{"compound": "silanol-bearing (4.9 single SiOH per nm²) α-cristobalite SiO2(101) given 2.5 HF per nm²", "system": "one impact of a neutral 50 eV Ar atom, polar angle 0°, aim 0.1 Å from highest Si, trajectory clearing F at 0.4 Å above the top by 0.65 Å and Si at 1.1 Å below the top by 0.10 Å, T_slab = 0 K", "method": "RPBE on r2SCAN geometries", "remark": "not checked against measurements; a longer run might end differently; an atom too slow to escape was removed all the same; one trajectory, not a mean", "E(relaxed slab) + E(departed species at rest) − E(initial slab) − E(free projectile) [eV]": 4.84}
{"compound": "monoclinic HfO2(-111) after fluorination to a coverage of 18.3 F/nm²", "system": "one impact of a neutral 25 eV F atom, impinging along the normal, aimed 0.1 Å from the highest Hf, with the line 0.54 Å from an F atom 1.8 Å over the top and 0.10 Å from an Hf atom in the top level, surface at 0 K", "method": "PBEsol on r2SCAN geometries", "remark": "not checked against measurements; one trajectory, not a mean", "irreversible energy change: relaxed slab with the F and all ejecta at rest, over the untouched slab and the free projectile [eV]": 1.69}
{"compound": "initially clean Si(100)-p(2×2) buckled-dimer surface with Cl at a coverage of 10.2 × 10¹⁴ cm⁻²", "system": "one impact of a neutral 15 eV Ar atom, incident along the surface normal, impact point 0.1 Å from the centre of the widest gap among the topmost atoms, path 0.29 Å from Cl at 1.1 Å below the top and 0.60 Å from Si at 3.0 Å below the top, substrate at 0 K", "method": "r2SCAN+rVV10 on r2SCAN geometries", "remark": "not checked against measurements; one trajectory, not a mean", "E(relaxed slab) + E(departed species at rest) − E(initial slab) − E(free projectile) [eV]": 2.60}